| Crystal | Symmetry | System | Functional | Remark | Result |
|---|---|---|---|---|---|
| otherwise hydrogen-terminated Si(110) surface | - | reaction AlCl3(g) → AlCl2* + Cl* (dissociative adsorption) at two bonded surface atoms (bare Si and bare Si), 1.25 nm² cell | HSE06-D3(BJ)//r²SCAN+rVV10 | r2SCAN+rVV10 missed its lab check on barriers; a higher saddle may lie on the way; the saddle covers only a later part of the step | activation barrier from the start of the path 0.04 eV; ΔETS with reactants at infinite separation as reference -2.29 eV; reverse barrier 0.03 eV |
| amorphous Si3N4 with 4.3×10¹⁴ cm⁻² NH2 and 4.3×10¹⁴ cm⁻² NH | - | reaction [C2F3O2]* + HfCp(NMe2)3 → NMe2* + [C2F3O2]Hf(C5H5)(NMe2)2 (HfCp(NMe2)3 = (cyclopentadienyl)tris(dimethylamido)hafnium) at a full inhibitor layer of CF3COOH (bound by CF3COOH + NH2* → C2O2F3* + NH3; 3.4 per nm²), less one molecule per cell,, 1.16 nm² cell, gas at 10 Pa | transition-state theory on r²SCAN+rVV10 | not checked against measurements; a higher saddle may lie on the way; an unconfirmed saddle; its edge-sharing tetrahedra may be unusually reactive; one patch of a glass that a learned potential made; the slab has a lower form; with estimated vibrations | log10 of the attempt frequency for reaction from the adsorbed state in s⁻¹ at 250 °C 8.8; log10 of the rate constant from the adsorbed state in s⁻¹ at 250 °C -23.1 |
| H_i near the interfaces of the Hf0.5Zr0.5O2/SiO2/Si(001) stack | - | 2.8 Å into the amorphous SiO2 from interface 3, the second interface of SiO2 with Hf0.5Zr0.5O2, bonded to 1 O at charge +1, bonded to 1 Si at charge -1 | DFT-r2SCAN | one site in one model; includes a wider rearrangement of the stack; the same calculation in HSE06 missed its lab check | thermodynamic transition level ε(+1/-1) relative to the Si valence band maximum 0.38 eV |
| fluorinated α-Al2O3(0001), θ(F) = 15.3 nm⁻² | - | ligand transfer F* + AlCl(CH3)2 → CH3* + AlFCl(CH3), which hands CH3 to a top Al atom (originally bonded to 3 O and 3 F), 1.37 nm² cell | ωB97M-V//r²SCAN+rVV10 | not checked against measurements | adsorption energy of the reactant in the initial state, negative when bound -0.42 eV; energy of reaction from isolated reactants to desorbed products, with the surface in its most stable structure found 0.96 eV |
| tetragonal (P42/nmc) ZrO2 with Ti on 37.5% of the cation sites | - | stress-free, one quasi-random Zr20Ti12O64 cell | DFT-PBEsol | the same calculation in r2SCAN+rVV10 missed its lab check; the tetragonal cell is distorted, and is tetragonal only on average | one third of the trace of the static dielectric tensor at fixed strain 46.5; lowest principal clamped static permittivity ε^S 23.2; intermediate principal value of the clamped static dielectric tensor 51.6; maximum principal static dielectric constant, strain-clamped 64.8 |
| polar orthorhombic (Pca21) HfO2 with Nb on 6.25% of the cation sites and N on 3.12% of the anion sites | - | stress-free, one quasi-random Hf30Nb2O62N2 cell, lowest unconstrained path found for polarization reversal in 32 formula units | r²SCAN+rVV10 | not checked against measurements | ferroelectric switching energy barrier 62.3 meV per formula unit |
| HfO2(-111) (monoclinic, initially bare) after O → S substitution at 3.1 nm⁻² | - | reaction O(surface) + H2S(g) → S(surface) + H2O(g), 1.31 nm² cell | HSE06//r²SCAN+rVV10 | not checked against measurements | mean energy change of the reaction on going from zero to this coverage -0.19 eV; average ΔE of reaction over the coverage range from 1.5 per nm² to the present coverage 0.05 eV |
| amorphous indium zinc oxide with an atomic In:Zn ratio of 2:1 | - | In atom (bonded to 5 O; to 6 O without the defect; 2.92 Å from the defect) at interstitial H (charge +1; as a hydroxyl; nearest metals In at 2.4 Å, In at 2.7 Å, In at 2.8 Å, In at 2.9 Å and In at 3.3 Å) | DFT-r2SCAN | not checked against measurements; a learned potential made the glass; without the cell's charged background, about 0.2 eV higher per unit of positive charge; with the core hole its sign may differ | In 1s BE shift (initial state only) vs. mean In BE of the defect-free film -0.16 eV; In 1s binding energy shift in the initial-state approximation, relative to the same atom without the defect 0.24 eV |
| gaseous Sn(dmamp)⁻ | - | triplet, rearranged, anion of: (1-dimethylamino-2-methyl-2-propoxo)tin | ωB97X-D3(BJ) | - | zero-point energy 5.404 eV |
| cubic platinum (Pt) | Fm-3m, No. 225 | freestanding nanowire (growth direction [111], diameter 0.44 nm), 7 atoms per repeat | RPBE on rescaled PBEsol geometries | - | max. site magnetic moment 0.80 Bohr magnetons; lowest site magnetic moment (largest moment taken as positive) 0.22 Bohr magnetons; sum of local magnetic moments per 7-atom cell 5.02 Bohr magnetons |
| reaction MoH2Cp2(g) + 20 H2O(g) → Mo(s) + 10 CO2(g) + 26 H2(g) | - | - | rev-vdW-DF2 | this method missed its lab check, putting depositions too far uphill | ΔE_rxn (electronic) 8.04 eV; Gibbs free energy change at 200 °C for gaseous reactants and products each at 1 bar -3.93 eV; Gibbs free energy change at 300 °C for gaseous reactants and products each at 1 bar -5.51 eV; Gibbs free energy change at 400 °C for gaseous reactants and products each at 1 bar -7.16 eV |
| a-InGaZnO4 | - | Ga atom (bonded to 4 O; 3.83 Å from the defect) at interstitial H (charge -1; as H on metal; nearest metals Ga at 1.8 Å, In at 2.0 Å, Ga at 2.9 Å, In at 2.9 Å and In at 3.0 Å) | LAK on r²SCAN geometries | such values missed their lab check; a learned potential made the glass; usually not the lowest form at this charge | C_Q (e²qQ/h) of ⁷¹Ga 13.8 MHz |